Simulation summary

According to LC-ωPBE-D3(BJ)/SMD//B3LYP-D4, the aqueous cleavage of the B-N bond of B(NH2)(OH)-NHB(NH2)2 (a cluster model of boron nitride) by HF2⁻ (associative pathway, 3 additional explicit waters, etchant concentration 1 mol/L) (remark: this method missed its lab check) has a relative Gibbs energy of the pre-reactive complex (25 °C, separated reactants as zero) of 24.4 kJ/mol, a ΔG‡(TS1) vs. separated reactants (B–F formation, 25 °C) of 57.9 kJ/mol, a ΔG of the first intermediate (adduct) vs. separated reactants at 25 °C of 3.8 kJ/mol, a Gibbs free energy change from the isolated reactants to the second transition state (hydrogen transfer) at 25 °C of 46.2 kJ/mol, a G(INT2, adduct) − G(separated reactants) at 25 °C of 44.5 kJ/mol and a free energy of adduct intermediate IM3 with respect to the isolated reactants at 25 °C of 28.5 kJ/mol.

At the ωB97M-V/C-PCM//B3LYP-D4 level, the aqueous oxidation of the Si-Si bond of SiH2(OH)-SiH2CH3 (a cluster model of carbon-doped silicon) by peracetic acid (stepwise oxidative pathway, 1 M etchant, 3 added explicit waters) (remark: this method missed its lab check) shows a relative Gibbs energy of the pre-reactive complex (25 °C, separated reactants as zero) of 23.1 kJ/mol, a ΔG of the first intermediate (adduct) vs. separated reactants at 25 °C of 86.1 kJ/mol, a G(INT2, adduct) − G(separated reactants) at 25 °C of 35.9 kJ/mol, a Gibbs energy of the third transition state relative to the separated reactants (2 Si-O bonds form, Si-Si breaks and O-O breaks, 25 °C) of 80.5 kJ/mol and a G_rel of the product complex (25 °C, reference: infinitely separated reactants) of -533.3 kJ/mol.